r2SCAN+rVV10 predicts that a single Nb adatom at an A step (with a square microfacet) of Pt(111) (remark: this method missed its lab check on barriers; the adatom is metastable, as it's lower once it enters or rearranges the surface; the program warned about an electronic state; the slab's magnetism may be an artefact) has a hopping barrier along the step's foot of 0.970 eV, a barrier for descending the step by a hop, from its upper edge of 1.170 eV and a barrier for descending the step by exchange, from its upper edge of 0.009 eV. RPBE gives one W adatom at the A step of Zn(0001), the step with a square microfacet (remark: the same calculation in r2SCAN+rVV10 missed its lab check on barriers; the adatom is metastable, as it's lower once it enters or rearranges the surface; the adatom is partly embedded, or the surface buckles under it; probably depends on the cell's size) a hopping barrier along the step's foot of 1.161 eV. r2SCAN+rVV10 predicts that a single Ti adatom at a B step (with a triangular microfacet) of Ti(0001) (remark: this method missed its lab check on barriers; functionals disagree on its spin) has a hopping barrier along the step's foot of 0.140 eV, a barrier for descending the step by a hop, from its upper edge of 1.252 eV and a barrier for descending the step by exchange, from its upper edge of 0.470 eV. RPBE predicts that a single Nb atom adsorbed at a close-packed step of Al(100) (remark: the same calculation in r2SCAN+rVV10 missed its lab check on barriers; the adatom is metastable, as it's lower once it enters or rearranges the surface; it may sink or react before it hops; functionals disagree on its spin) has a hopping barrier along the step's foot of 0.227 eV, a barrier for descending the step by a hop, from its upper edge of 1.672 eV and a barrier for descending the step by exchange, from its upper edge of 0.034 eV.